compound  system  theory  remark  result
clean TiN(100) surface  reaction Ru(chd)(CO)3 → Ru(chd)(CO)2* + CO* (Ru(chd)(CO)3 = tricarbonyl(1,3-cyclohexadiene)ruthenium) at a full inhibitor layer of aniline (bound by aniline → C6H6N* + ½ H2; 4.5 per nm²), lateral cell area: 1.78 nm²  optB88-vdW//r²SCAN+rVV10  not checked against measurements; from a constrained structure, not a true saddle  energy of the transition state with respect to the separated reactants 3.98 eV; Ea from the adsorbed state 4.60 eV; increase in TS energy caused by the inhibitor, relative to the uninhibited surface, each at its best site 4.73 eV
clean Ru(0001) surface  reaction RuO4 → RuO4* (between the inhibitors) at a full inhibitor layer of butanoic acid (bound by nPrCOOH → C4H7O2* + ½ H2; 6.3 per nm²), less one molecule per cell,, lateral cell area: 1.57 nm²  r²SCAN+rVV10  not checked against measurements; the inhibitors move aside, over an unknown barrier; the top may be a constrained point on the way into the layer  energy of the transition state with respect to the separated reactants -0.47 eV
amorphous HfO2 surface with an OH density of 6.7 nm⁻²  reaction Hf(NMe2)4 → HfC8H24N4(H)* (in which the surface's O-H bond parts, with what it took from the surface in brackets; Hf(NMe2)4 = tetrakis(dimethylamido)hafnium) at a full inhibitor layer of octylphosphonic acid (bound by OctPO3H2 + OH* → PC8H17O3* + H* + H2O; 5.0 per nm²), lateral cell area: 1.19 nm²  rev-vdW-DF2//r²SCAN+rVV10  not checked against measurements; from a constrained structure, not a true saddle; one patch of a glass that a learned potential made; the reference layer relaxed to a lower form  energy of the transition state with respect to the separated reactants 10.20 eV; Ea from the adsorbed state 10.73 eV
clean W(110) surface  reaction Hf(MeCp)2Me2 → Hf(MeCp)Me2* + MeCp* (Hf(MeCp)2Me2 = dimethylbis(methylcyclopentadienyl)hafnium) at a full inhibitor layer of butanethiol (bound by BuSH → C4H9S* + ½ H2; 6.1 per nm²), lateral cell area: 1.48 nm²  rev-vdW-DF2//r²SCAN+rVV10  not checked against measurements; a structure isn't fully relaxed; a surface atom is drawn up, over an unknown barrier; its electronic state is in doubt; the inhibitors move aside, over an unknown barrier; the top may be a constrained point on the way into the layer  energy of the transition state with respect to the separated reactants 9.55 eV
amorphous SiO2 surface with an OH density of 4.1 nm⁻²  reaction O-H* + AlHMe2 → O-AlHMe* + CH4 (AlHMe2 = hydridodimethylaluminium) at a full inhibitor layer of (dimethylamino)trimethylsilane (bound by SiMe3(NMe2) + H* → SiC3H9* + C2H7N; 2.8 per nm²), less one molecule per cell,, lateral cell area: 1.45 nm²  optB88-vdW//r²SCAN+rVV10  not checked against measurements; one patch of a glass that a learned potential made; the slab has a lower form  energy of the transition state with respect to the separated reactants -0.33 eV; Ea from the adsorbed state 0.67 eV; increase in TS energy caused by the inhibitor, relative to the uninhibited surface, each at its best site 0.59 eV; energy change of reaction from isolated reactants to adsorbed products -2.70 eV; ΔE_rxn (separated reactants → separated products) -2.43 eV
clean Cu(111) surface  reaction Ru(EtCp)2 → C14H17Ru* + H* (by C-H scission; Ru(EtCp)2 = bis(ethylcyclopentadienyl)ruthenium) at a full inhibitor layer of octylphosphonic acid (bound by OctPO3H2 → PC8H18O3* + ½ H2; 5.4 per nm²), lateral cell area: 1.48 nm²  optB88-vdW//r²SCAN+rVV10  not checked against measurements; a surface atom is drawn up, over an unknown barrier; from a constrained structure, not a true saddle; the inhibitors move aside, over an unknown barrier  energy of the transition state with respect to the separated reactants 6.01 eV; Ea from the adsorbed state 6.65 eV; increase in TS energy caused by the inhibitor, relative to the uninhibited surface, each at its best site 5.84 eV
Mo(110), with half a layer of O in threefold hollows (2×1)  reaction HfCp(NMe2)3 → C11H22HfN3* + H* (by C-H scission, on the surface's metal atoms; HfCp(NMe2)3 = (cyclopentadienyl)tris(dimethylamido)hafnium), 1.12 nm² cell  optB88-vdW//r²SCAN+rVV10  r2SCAN+rVV10 missed its lab check on barriers; a lower path may exist; other bonds change too  energy of the transition state with respect to the separated reactants -1.03 eV
bare tetragonal W2N(001), of the β-Mo2N type  reaction MoO2Cl2 → MoO2Cl* + Cl* at a full inhibitor layer of (dimethylamino)trimethylsilane (bound by SiMe3(NMe2) → SiC5H14N* + ½ H2; 2.0 per nm²), 1.46 nm² cell  rev-vdW-DF2//r²SCAN+rVV10  not checked against measurements; from a constrained structure, not a true saddle; its electronic state is in doubt; the slab has a lower form  energy of the transition state with respect to the separated reactants -4.27 eV; Ea from the adsorbed state 1.13 eV; increase in TS energy caused by the inhibitor, relative to the uninhibited surface, each at its best site 1.32 eV
model native oxide of Mo: a-MoO3, 4.1 OH nm⁻²  reaction O-H* + Ru(EtCp)2 → O-Ru(EtCp)* + EtCpH (Ru(EtCp)2 = bis(ethylcyclopentadienyl)ruthenium) at a full inhibitor layer of aniline (bound by aniline + OH* → C6H6N* + H2O; 2.7 per nm²), less one molecule per cell,, lateral cell area: 1.46 nm²  optB88-vdW//r²SCAN+rVV10  not checked against measurements; an unconfirmed saddle; one patch of a glass that a learned potential made  energy of the transition state with respect to the separated reactants -0.87 eV; Ea from the adsorbed state 0.38 eV; increase in TS energy caused by the inhibitor, relative to the uninhibited surface, each at its best site -0.51 eV
wurtzite CoO(0001) with 5.7 bridging OH per nm² (a model of cobalt's native oxide)  reaction O-H* + HfCl4 → O-HfCl3* + HCl at a full inhibitor layer of 3-hexyne (bound by hexyne + H* → C6H11*; 2.8 per nm²), 1.40 nm² cell  optB88-vdW//r²SCAN+rVV10  not checked against measurements; from a constrained structure, not a true saddle; the true top may be higher; this method nearly closes the oxide's gap  energy of the transition state with respect to the separated reactants 0.33 eV; Ea from the adsorbed state 0.81 eV; increase in TS energy caused by the inhibitor, relative to the uninhibited surface, each at its best site 2.60 eV
(2×1)-reconstructed Si(100) with each dimer capped by one OH and one H (OH groups all on the same side of the row)  reaction O-H* + MoCl5 → O-MoCl4* + HCl, lateral cell area: 1.18 nm²  HSE06-D3(BJ)//r²SCAN+rVV10 with a ωB97M-V cluster correction  r2SCAN+rVV10 missed its lab check on barriers; other bonds change too  energy of the transition state with respect to the separated reactants -1.09 eV
Si0.5Ge0.5(100) surface in which each Si–Ge dimer has OH on Si and H on Ge, with the OH alternating between the two sides of the row  reaction Ge-H* + RuO4 → Ge-(RuO4·H)*, lateral cell area: 1.22 nm²  rev-vdW-DF2//r²SCAN+rVV10  r2SCAN+rVV10 missed its lab check on barriers; its electronic state is in doubt; one random arrangement of the alloy  energy of the transition state with respect to the separated reactants -0.69 eV
a-Si3N4 with an areal density of 4.3 per nm² for NH2 and 4.3 per nm² for NH  reaction N-H* + SiHCl3 → N-SiHCl2* + HCl, lateral cell area: 1.16 nm²  HSE06-D3(BJ)//r²SCAN+rVV10  r2SCAN+rVV10 missed its lab check on barriers; a lower path may exist; an adduct forms first, over the path's highest saddle; its edge-sharing tetrahedra may be unusually reactive; one patch of a glass that a learned potential made; the slab has a lower form  transition-state energy (relative to the separated reactants, after an earlier step) -0.58 eV; transition-state energy of an earlier step on adsorption (relative to the separated reactants) -0.40 eV